Simulation summary

[PBEsol, with HSE06's band energies] CuCdAlTe3 [Cm, No. 8]: acoustic phonon contribution to electron resistivity (to the nearest 5%) = 5 %, electron momentum relaxation time = 120 fs, μ_n from full matrix elements, maximum over axes = 1600 cm² V⁻¹ s⁻¹, absolute value of the Seebeck coefficient S at n = 10¹⁸ cm⁻³ (n-type, same model) = 220 μV K⁻¹, conduction-band density-of-states mass from the HSE06 band structure = 0.14 m0, n-type weighted mobility = 71 cm² V⁻¹ s⁻¹
[PBEsol, with HSE06's band energies] K2AgP [Cmcm, No. 63]: acoustic phonon contribution to electron resistivity (to the nearest 5%) = 0.00 %, electron momentum relaxation time = 15 fs, μ_n from full matrix elements, maximum over axes = 120 cm² V⁻¹ s⁻¹, absolute value of the Seebeck coefficient S at n = 10¹⁸ cm⁻³ (n-type, same model) = 390 μV K⁻¹, conduction-band density-of-states mass from the HSE06 band structure = 0.49 m0, weighted electron mobility μ(m*_DOS/m_e)^(3/2) = 24 cm² V⁻¹ s⁻¹